compound  space group  functional  static relative permittivity  experiment
LaF3  P63/mmc  r2SCAN meta-GGA  16.3  LaF3 (hexagonal, P-3c1): static permittivity 13
K<sub>8</sub>Li<sub>5</sub>Be<sub>7</sub>AlF<sub>30</sub>  Pmm2, #25  r²SCAN+rVV10  3.6  -
Ba(ClO2)2  C2/m  r²SCAN+rVV10  6.5  -
Cs<sub>2</sub>OsO<sub>4</sub>F<sub>2</sub>  Cmc2<sub>1</sub>, #36  r2SCAN meta-GGA  6.6  -